Simulation summary

Task: estimate the r²SCAN result for In8NiTe6 (Fm-3m, cubic).
Answer: volume 32 Å³/atom

Task: estimate the r²SCAN+rVV10 result for Al2BaSe4 (Cccm, orthorhombic).
Answer: magnetic moment 0.0 μB/atom